Computed values

Calculations on O interstitial near the interfaces of HfO₂ on SiO₂ on Si(001) (0.9 Å into the amorphous HfO2 from interface 2, the first interface of SiO2 with HfO2, bonded to 1 Hf + 1 O + 1 Si at charge 0, bonded to 1 Hf + 2 Si at charge -2, Fermi level at the VBM of Si, against O2 molecules) with DFT (r2SCAN) (remark: one site in one model; includes a wider rearrangement of the stack; not converged with the cell's size; not checked against measurements) yield a defect formation energy in charge state 0 of 0.91 eV. Calculations on O_i near the a-HfO₂/1L-WSe₂ interface (6.8 Å into the amorphous HfO2 from interface 2, bonded to 3 Hf at charge 0, bonded to 3 Hf at charge -2, Fermi level at the VBM of monolayer WSe2, against O2 molecules) with HISS (remark: one site in one model; its depth differs with its charge; not checked against measurements) yield a defect formation energy in charge state -2 of -0.70 eV. With HISS, we obtain for Cl interstitial in amorphous Ga-Zn-O (Ga:Zn = 2:1) (at a site where it rests at charge -1 as a chloride ion, with Cl bonded to Ga at 2.21 Å, Fermi level at the conduction band minimum, against ½Cl2) (remark: a learned potential made the glass; not checked against measurements; one site in one model) a formation energy in charge state -1 of -2.36 eV. Calculations on COOH(ads) on Rh(111) with an initial acetylacetonate coverage of 1.3 per nm² (1.57 nm² cell, acac: acetylacetonate) with RPBE//rev-vdW-DF2 (remark: the same calculation in rev-vdW-DF2 missed its lab check on clean surfaces) yield a formation energy w.r.t. H₂O(g) + CH₄(g) + H₂(g) of 1.90 eV. With hybrid DFT (HSE06), we obtain for O-site N near the a-Al₂O₃/a-InGaZn₄O₇ interface (1.0 Å into the amorphous InGaZn4O7 from interface 1, at a site bonded to 1 Al + 2 Ga + 1 Zn, Fermi level at the VBM of amorphous InGaZn4O7, against N2 molecules and O2 molecules) (remark: one site in one model; includes a wider rearrangement of the stack; not checked against measurements) a defect formation energy in charge state +3 of 0.69 eV, a defect formation energy in charge state +2 of 1.63 eV and a defect formation energy in charge state +1 of 3.17 eV. With optB88-vdW//rev-vdW-DF2, we obtain for CF₃C(O)CC(CF₃)O* on Ir(100) (remark: the same calculation in rev-vdW-DF2 missed its lab check) a formation energy (gas-phase reference states: H₂O, CH₄, HF, H₂) of 8.09 eV. Calculations on the O interstitial near the amorphous Al₂O₃/bixbyite In₂O₃(001) interface (0.0 Å into the amorphous Al2O3 from interface 2, bonded to 1 Al + 1 In + 1 O at charge +2, bonded to 4 In at charge -2, Fermi level at the VBM of bixbyite In2O3, against O2 molecules) with DFT (r2SCAN) (remark: one site in one model; not converged with the cell's size; not checked against measurements) yield a defect formation energy in charge state +2 of 0.00 eV. Calculations on O-site N near the a-Al₂O₃/a-InGa₃Zn₂O₈ interface (1.2 Å into the amorphous Al2O3 from interface 1, at a site bonded to 2 Al + 1 Ga, Fermi level at the VBM of amorphous InGa3Zn2O8, against N2 molecules and O2 molecules) with hybrid DFT (HSE06) (remark: one site in one model; includes a wider rearrangement of the stack; not converged with the cell's size; not checked against measurements) yield a defect formation energy in charge state +5 of -2.61 eV. Calculations on SiH3 adsorbed on Si-terminated MnP-type RhSi(011) (axes b < a < c) precovered with 4.4 PF3 per nm² (1.58 nm² surface supercell) with rev-vdW-DF2 (remark: this method missed its lab check on clean surfaces) yield a formation energy ΔE_f with respect to gaseous SiH₄ and H₂ of -0.41 eV. With hybrid DFT (HSE06), we obtain for interstitial O in amorphous In-Ga-Zn-O with an In:Ga:Zn atomic ratio of 3:2:1 (at a site where it rests at charge 0 as a peroxide ion, with O bonded to In at 2.28 Å, In at 2.43 Å, In at 2.49 Å, and O bonded to In at 2.14 Å, In at 2.20 Å, In at 2.43 Å, Fermi level at the conduction band minimum, against ½O2) (remark: a learned potential made the glass; not checked against measurements, and a related check on crystals missed; a single hole may be bound too weakly; one site in one model; a lower form of another sort isn't counted) a formation energy in charge state -1 of 0.19 eV. Calculations on Ga on Si's site near the interface of Si3N4 on the polar faces of Al0.25Ga0.75N (3.7 Å into the amorphous Si3N4 from interface 2, the N face, (000-1), of Al0.25Ga0.75N against Si3N4, at a site bonded to 4 N, Fermi level at the VBM of Al0.25Ga0.75N, against α-Ga and Si) with hybrid DFT (HSE06) (remark: one site in one model; a hybrid's energy for a metal is a doubtful reference; not checked against measurements) yield a defect formation energy in charge state -1 of 3.01 eV. With DFT (r2SCAN), we obtain for interstitial O in the Si₂N₂O/Si(001) interface region (interface 2, 0.3 Å into the Si, coordinated by 2 Si in charge state 0 and 2 Si in charge state -2, Fermi level at the valence-band maximum of Si, relative to the O₂ molecule) (remark: one site in one model; not checked against measurements) a defect formation energy in charge state 0 of -3.55 eV. Calculations on an O vacancy near the interface of Hf0.5Zr0.5O2/SiO2 on Si(001) (2.1 Å into the amorphous SiO2 from interface 2, the first interface of SiO2 with Hf0.5Zr0.5O2, at a site bonded to 2 Si, Fermi level at the VBM of Si, against O2 molecules) with DFT (r2SCAN) (remark: one site in one model; not checked against measurements) yield a defect formation energy in charge state 0 of 5.28 eV. Calculations on Hf(HCl)CpNCl2 adsorbed on Hf/N-terminated HfN(100) with RPBE//rev-vdW-DF2 (remark: the same calculation in rev-vdW-DF2 missed its lab check; an adsorbate's ring lies on the surface, and has nearly left its metal; some starts fell apart, so it may be short-lived) yield a formation energy with Hf(s), CH₄(g), HCl(g), NH₃(g) and H₂(g) as reference species of 1.29 eV. With HISS, we obtain for a gallium vacancy near the interface of HfO₂ with the (110) surface of GaAs (3.3 Å into the GaAs from interface 2, the lower (110) face of GaAs against HfO2, at a site bonded to 4 As, Fermi level at the VBM of GaAs, against α-Ga) (remark: one site in one model; includes a wider rearrangement of the stack; not converged with the cell's size; a hybrid's energy for a metal is a doubtful reference; not checked against measurements) a defect formation energy in charge state +2 of 3.19 eV. Calculations on dmap adsorbed on Al/Ni-terminated NiAl(110) precovered with 2.4 dmap per nm² (1.64 nm² cell, dmap: 1-dimethylamino-2-propoxide) with optB88-vdW//rev-vdW-DF2 (remark: the same calculation in rev-vdW-DF2 missed its lab check on clean surfaces; the layer rearranges into a higher form than its reference, and a lower one may exist; the layer has a lower arrangement that the search missed) yield a formation energy (gas-phase reference states: CH₄, H₂O, NH₃, H₂) of 3.74 eV. Calculations on a V_In centre in the near-interface region of Al₂O₃ on cation-terminated In₀.₅Ga₀.₅As(001) (6.4 Å into the In0.5Ga0.5As from interface 2, the lower cation-terminated (001) face of In0.5Ga0.5As against Al2O3, at a site bonded to 4 As, Fermi level at the VBM of In0.5Ga0.5As, against tetragonal In) with hybrid DFT (HSE06) (remark: one site in one model; the defect moves or rebonds away from this site; a hybrid's energy for a metal is a doubtful reference; not checked against measurements) yield a defect formation energy in charge state +3 of 2.51 eV, a defect formation energy in charge state +2 of 3.15 eV, a defect formation energy in charge state +1 of 2.87 eV and a defect formation energy in charge state 0 of 3.57 eV. With HISS, we obtain for interstitial Cl in amorphous In-Ga-Zn-O with an In:Ga:Zn atomic ratio of 1:1:4 (at a site where it rests at charge -1 as a chloride ion, with Cl bonded to Zn at 2.45 Å, Zn at 2.49 Å, Zn at 2.65 Å, Zn at 2.76 Å, Fermi level at the conduction band minimum, against ½Cl2) (remark: a learned potential made the glass; not checked against measurements; one site in one model; includes a lasting rearrangement of the glass) a formation energy in charge state -1 of -1.53 eV. With DFT (r2SCAN), we obtain for Cl interstitial in amorphous In-Zn-O (In:Zn = 5:1) (at a site where it rests at charge -1 as a chloride ion, with Cl bonded to In at 2.65 Å, In at 2.74 Å, In at 2.82 Å, In at 2.93 Å, Fermi level at the conduction band minimum, against ½Cl2) (remark: a learned potential made the glass; not checked against measurements; one site in one model; includes a lasting rearrangement of the glass) a formation energy in charge state -1 of -0.21 eV. With r²SCAN+rVV10//rev-vdW-DF2, we obtain for Ir(CH₂CHCH₂)(CH₂CHCH) adsorbed on (110)-oriented, Al/Ir-terminated IrAl after prior adsorption of 5.9 AlCl per nm² (1.02 nm² surface supercell) (remark: the same calculation in rev-vdW-DF2 missed its lab check on clean surfaces; the layer rearranges into a higher form than its reference, and a lower one may exist; an adsorbed state may be short-lived) a ΔE_f (vs. Ir(s), CH₄(g), H₂(g)) of 8.44 eV and a ΔE_ads relative to the clean surface (positive = weaker adsorption) of 3.06 eV. With HISS, we obtain for a missing oxygen atom near the interface of o-Hf₀.₅Zr₀.₅O₂(100) on a-Al₂O₃ (0.1 Å into the amorphous Al2O3 from interface 2, at a site bonded to 2 Al + 1 Hf + 1 Zr, Fermi level at the VBM of orthorhombic Hf0.5Zr0.5O2, against O2 molecules) (remark: one site in one model; a broken-symmetry spin state; not checked against measurements) a defect formation energy in charge state -2 of 18.10 eV. Calculations on interstitial O near the interface of amorphous Al2O3 on amorphous In3GaZn2O8 (2.5 Å into the amorphous In3GaZn2O8 from interface 2, bonded to 1 Ga + 2 In + 1 Zn at charge +1, bonded to 3 In + 1 Zn at charge -2, Fermi level at the VBM of amorphous In3GaZn2O8, against O2 molecules) with hybrid DFT (HSE06) (remark: one site in one model; not converged with the cell's size; not checked against measurements) yield a defect formation energy in charge state -1 of 3.63 eV. Calculations on H adatom on Si-terminated tetragonal WSi₂(112) at an H precoverage of 7.2 nm⁻² (1.24 nm² surface supercell) with optB88-vdW//rev-vdW-DF2 (remark: the same calculation in rev-vdW-DF2 missed its lab check on clean surfaces; the layer rearranges into a higher form than its reference, and a lower one may exist) yield an energy of formation from H₂(g) of -0.32 eV and a ΔE_ads relative to the clean surface (positive = weaker adsorption) of 0.27 eV. With optB88-vdW//rev-vdW-DF2, we obtain for Cu(dmap) adsorbed on Al/Cu-terminated η2-CuAl(001) (axes b < c < a) (dmap: 1-dimethylamino-2-propoxide) (remark: the same calculation in rev-vdW-DF2 missed its lab check) a formation energy with Cu(s), CH₄(g), H₂O(g), NH₃(g) and H₂(g) as reference species of 2.44 eV.